Computed values

Calculations on AlI(ads) on Ni2Al3(10-11) with Al termination with rev-vdW-DF2 (remark: this method missed its lab check on binding energies) yield a harmonic free energy of adsorption at 10 Pa (200 °C) of -1.09 eV, a harmonic free energy of adsorption at 10 Pa (300 °C) of -0.84 eV and a harmonic free energy of adsorption at 10 Pa (400 °C) of -0.60 eV.
Calculations on Al(C2H5)2Cp adsorbed on Al-terminated NiAl(100) with optB88-vdW//rev-vdW-DF2 (remark: the same calculation in rev-vdW-DF2 missed its lab check on binding energies; an adsorbate's ring lies on the surface, and has nearly left its metal) yield a harmonic free energy of adsorption at 10 Pa (200 °C) of -1.48 eV, a harmonic free energy of adsorption at 10 Pa (300 °C) of -1.15 eV and a harmonic free energy of adsorption at 10 Pa (400 °C) of -0.82 eV.
With RPBE//rev-vdW-DF2, we obtain for C2H2 on Al-terminated D0₂₃-ZrAl3(110) (remark: the same calculation in rev-vdW-DF2 missed its lab check on binding energies) a harmonic free energy of adsorption at 10 Pa (200 °C) of -0.59 eV, a harmonic free energy of adsorption at 10 Pa (300 °C) of -0.33 eV and a harmonic free energy of adsorption at 10 Pa (400 °C) of -0.07 eV.
With rev-vdW-DF2, we obtain for cyclo[CH2CH2CH2CH2CH2CH2CHCH] adsorbed on the mixed Al/Cu termination of θ-CuAl2(101) (remark: this method missed its lab check on binding energies) a harmonic free energy of adsorption at 10 Pa (200 °C) of 0.59 eV, a harmonic free energy of adsorption at 10 Pa (300 °C) of 0.84 eV and a harmonic free energy of adsorption at 10 Pa (400 °C) of 1.10 eV.